Computed values

The (100) surface plane of ordered GaP₀.₈As₀.₂ (I4̄m2, No. 119) (7.8-Å-thick slab) was studied in r2SCAN, where its conduction band minimum below the vacuum level equals 4.1 eV.

Within r2SCAN+D3(BJ), a 2D form of As₂SSe₂ (R3̄m, No. 166) (N = 2 layers) is found to have a conduction band minimum below the vacuum level of 4.5 eV.

Within HSE06, the (010) surface of GaAl2P2Sb (Cm) (4.0 Å film) is found to have a conduction band minimum below the vacuum level of 3.5 eV.

Within TASK, a 2D form of USb₂O₆ (C2/m, No. 12) (N = 2 layers) is found to have a conduction band minimum below the vacuum level of 4.1 eV.

Within HSE06, the (001) surface plane of Y₂Se₃ (Fddd, No. 70) (12.1-Å-thick slab) is found to have a conduction band minimum below the vacuum level of 3.2 eV.

Within HSE06, the (100) surface of Ga5P3As2 (Imm2) (3.9 Å film) is found to have a conduction band minimum below the vacuum level of 3.4 eV.

Within HSE06, the (100) surface of EuF3 (Pnma) (9.9 Å film) is found to have a conduction band minimum below the vacuum level of 4.4 eV.

Within r2SCAN+D3(BJ), the (112̄0) surface plane of ZnPdF₆ (R3̄, No. 148) (5.0-Å-thick slab) is found to have a conduction band minimum below the vacuum level of 7.2 eV.

Within LDA, a sheet of Sb2STe2 (Pm) (2 layers) (remark: doubtful) is found to have a conduction band minimum below the vacuum level of 5.1 eV.

Within HSE06, the (010) surface plane of ordered CdS₀.₅Se₀.₅ (Pmmn, No. 59) (11.0-Å-thick slab) is found to have a conduction band minimum below the vacuum level of 4.6 eV.

Within LDA, the (110) surface of Ag2CdSiSe2Te2 (Fmm2) (15.1 Å film) is found to have a conduction band minimum below the vacuum level of 4.5 eV.

The (100) surface plane of Sn₄CdSe₅ (I4/m, No. 87) (9.3-Å-thick slab) was studied in TM, where its conduction band minimum below the vacuum level equals 3.8 eV.

The (100) surface plane of GeO₂ (Pnma, No. 62) (4.8-Å-thick slab) was studied in HSE06, where its conduction band minimum below the vacuum level equals 4.0 eV.

The (100) surface plane of HgLi₂SiSe₄ (I4̄2m, No. 121) (5.7-Å-thick slab) was studied in PBEsol, where its conduction band minimum below the vacuum level equals 3.9 eV.

Within r2SCAN, the (11-20) surface of AgGaTe2 (R3m) (11.1 Å film) is found to have a conduction band minimum below the vacuum level of 4.5 eV.

Within PBEsol, the (010) surface plane of SnNaF₂Br (P2₁/m, No. 11) (4.0-Å-thick slab) is found to have a conduction band minimum below the vacuum level of 2.0 eV.

Within HSE06+D3, a 2D form of NiO₂ (R3̄m, No. 166) (N = 3 layers) is found to have a conduction band minimum below the vacuum level of 6.8 eV.

The (010) surface of FeSbSe (P21/c) (12.1 Å film) was studied in r2SCAN+rVV10, where its conduction band minimum below the vacuum level equals 4.6 eV.

The (010) surface plane of ordered In₀.₆Ga₀.₄P (Imm2, No. 44) (10.1-Å-thick slab) was studied in HSEsol, where its conduction band minimum below the vacuum level equals 3.8 eV.

Within sX-LDA, the (100) surface plane of Al₂CaTe₄ (I422, No. 97) (4.0-Å-thick slab) is found to have a conduction band minimum below the vacuum level of 3.6 eV.

Within HSE06, the (001) surface of ZrTiO4 (C2/m) (21.7 Å film) is found to have a conduction band minimum below the vacuum level of 3.1 eV.

Within optB88-vdW, the (001) surface plane of CrBaO₄ (Cmcm, No. 63) (7.9-Å-thick slab) is found to have a conduction band minimum below the vacuum level of 3.9 eV.

A sheet of InGaTe2 (P3m1) (2 layers) was studied in HSE06+D3 (remark: doubtful), where its conduction band minimum below the vacuum level equals 3.8 eV.

The (112̄0) surface plane of CaCsSbCl₆ (P312, No. 149) (3.5-Å-thick slab) was studied in HSE12, where its conduction band minimum below the vacuum level equals 3.7 eV.

The (010) surface of K2AuAgO4 (Amm2) (6.4 Å film) was studied in r2SCAN, where its conduction band minimum below the vacuum level equals 3.9 eV.

Within BEEF-vdW, the (100) surface of In3Ga2AsSb4 (Imm2) (4.4 Å film) is found to have a conduction band minimum below the vacuum level of 4.2 eV.

Within HSE06+D3, a 2D form of ZrP₂O₆F₂ (P3̄m1, No. 164) (layer number N = 1) is found to have a conduction band minimum below the vacuum level of 3.1 eV.

A neutral S-on-In antisite (next to 1 Ga and 3 Se) in a sheet of In3GaSe3S (32-atom cell) was studied in HISS (remark: doubtful), where its conduction band minimum below the vacuum level equals 5.1 eV.

Within optB86b-vdW, the (100) surface plane of RuSeTe (P2₁/c, No. 14) (12.3-Å-thick slab) is found to have a conduction band minimum below the vacuum level of 4.2 eV.

Within r2SCAN, the (112̄0) surface plane of ZrCaP₂ (R3m, No. 160) (3.8-Å-thick slab) is found to have a conduction band minimum below the vacuum level of 3.6 eV.

The (110) surface plane of PtFeHf₂Sb₂ (I4̄2d, No. 122) (10.9-Å-thick slab) was studied in r2SCAN, where its conduction band minimum below the vacuum level equals 4.0 eV.

Within vdW-DF3-opt2, the (010) surface plane of TaYN₂O (Pmc2₁, No. 26) (18.4-Å-thick slab) is found to have a conduction band minimum below the vacuum level of 3.1 eV.